First-principles data

Formula	System	Functional	Remark	Isotropic ⁶⁷Zn hyperfine coupling [MHz]	Principal ⁶⁷Zn hyperfine value (smallest in size) [MHz]	Principal ⁶⁷Zn hyperfine value (middle in size) [MHz]	Principal ⁶⁷Zn hyperfine value (largest in size) [MHz]
amorphous InGaZnO4 of low density (5.24 g/cm³)	Zn atom (neighbours O at 1.94, 1.96 and 1.97 Å; nearest metal Ga at 2.81 Å; 2.0 Å from the defect) at an O vacancy (charge +1; the missing O was bonded to 1 In, 1 Ga and 1 Zn; nearest metals Ga at 1.5 Å, Zn at 2.0 Å, In at 2.4 Å, Zn at 3.0 Å and In at 3.6 Å)	LAK on r²SCAN geometries	not checked against measurements; a learned potential made the glass; the isotropic part lacks core polarization; this form is never the stable one in HSE06	111	100	108	127